PBE0 gives the neutral S vacancy (next to 2 Mo and 1 W) in a sheet of WMoS₄ (simulation box of 36 atoms) a theoretical largest gap near E_F of 2.302 eV and a theoretical gap between the highest occupied and lowest unoccupied levels of 2.302 eV.
HSE06@PBE predicts that the (11-20) surface of CdMgTe₂ (P3m1) (9.1 Å thick film) has an electron affinity of 3.27 eV.
DFT (PBE) gives the neutral W vacancy in WTiSi₂ (Imm2) (simulation box of 32 atoms) a mean outward NN displacement Δr around the defect of -0.075 Å and a max. displacement of host atoms of 0.194 Å.
DFT (PBE) gives the (110) surface of LiCrRu₂ (Fm-3m) (6.2 Å thick film) (remark: doubtful) a workfunction of 3.96 eV.
SevenNet-l3i5 (machine-learned potential) gives the (11-20) surface of GaAlAs₂ (R3m) (10.0 Å thick film) a specific surface energy of 0.60 J/m^2.
rev-vdW-DF2 gives a neutral Mo vacancy in 2H-MoTe2 (P63/mmc) (under +1% of biaxial strain in the (0001) plane, 24-atom cell) a mean outward NN displacement Δr around the defect of -0.058 Å and a max. displacement of host atoms of 0.074 Å.
DFT (PBE) predicts that a neutral C vacancy (next to 3 Si and 1 Ti) in TiSiC2 (P63mc) (32-atom cell) has a mean outward NN displacement Δr around the defect of -0.040 Å and a max. displacement of host atoms of 0.288 Å.
DFT (PBE) gives the (010) surface of LiAg3Pd2H4 (Amm2) (9.2 Å film) a vertical distance between the film's topmost and bottommost nuclei of 7.920 Å and a minimum interatomic distance of 1.685 Å.
DFT (PBE) predicts that the (11-20) surface of CrMo₃C₂N₂ (P-6m2) (4.2 Å thick film) (remark: doubtful) has a density of states within about 0.2 eV of the Fermi energy of 0.681 states/eV per atom.
DFT (PBE) predicts that RuZnB₄ (Pmm2) (remark: without LO-TO splitting) has a highest phonon wavenumber at q = 0 (without LO–TO splitting) of 821 cm-1.
PBE+D3(BJ) predicts that a neutral S vacancy in GeSSe (P-3m1) (54-atom cell) has a density of states within about 0.4 eV of the Fermi energy of 0.271 states/eV per atom.
DFT-LDA gives MoFeGa₂Ge₂ (P-4m2) a unit-cell edge length a of 3.971 Å, a unit cell dimension c of 5.776 Å, a ρ_calc of 7.958 g/cc, an average nearest-neighbor distance of 2.496 Å and a mean Mo–neighbor distance (12 nearest neighbors) of 2.658 Å.
DFT-LDA gives InGaSbBi (R3m) a cell volume per atom of 32.6 Å³/atom.
DFT (PBEsol) predicts that the (11-20) surface of PbSnSeTe (R3m) (6.6 Å thick film) has an ionisation energy of 4.43 eV.
DFT (PBE) predicts that a substitutional Na impurity at the Li site in ilmenite LN (1 of 8 replaced) has a unit-cell edge length a of 5.267 Å, a unit cell dimension c of 14.62 Å, a ⟨d_NN⟩ (dopant site, 6-fold coordination) of 2.334 Å and a per-atom volume change ΔV/V_0 of 2.212 %.
optB88-vdW gives Cd₆SeS₅ (Cm) a theoretical band gap of 0.85 eV.
DFT (PBEsol) predicts that the (11-20) surface of MgZnO₂ (P3m1) (9.8 Å thick film) has an ionisation energy of 5.73 eV.
DFT-LDA gives an atomically thin sheet of PbSnO₂ (Imma) (1-layer slab) an ionisation energy of 4.92 eV.
WC gives the (10-10) surface of titanium (P6/mmm) (6.6 Å thick film) (remark: doubtful: it includes the strain energy of another functional's geometry) a specific surface energy of 2.62 J/m^2. Experimentally, Ti (P63/mmc) has a mean surface energy of 1.7 J/m².
PET-OMat-S (machine-learned potential) predicts that Li2CaAg3 (P-3m1) has a cell volume per atom of 20.2 Å³/atom.
DFT-LDA predicts that the (110) surface of Heusler MnCo2Si (Fm-3m) (3.9 Å film) has a density of states within about 0.2 eV of the Fermi energy of 0.960 states/eV per atom and a highest spin magnetic moment among all atomic sites of 2.936 μB.
SCAN gives HfNb₈N₉ (Imm2) (dopants on nearby sites) (remark: doubtful: it includes the strain energy of another functional's geometry) an energy change ΔE on forming the pair from isolated defects of 0.069 eV.
HSE03 gives a sheet of As2Se3 (C2/m) (2 layers) (remark: doubtful: the step to a band edge, which was taken from another method's bands, may not hold here) a theoretical band gap of 1.12 eV. When bulk As2Se3 (amorphous) is measured, the optical gap is 1.8 eV (bulk glass).
DFT-LDA gives a sheet of CrBr3 (R-3) (1 layer) a highest spin magnetic moment among all atomic sites of 3.228 μB.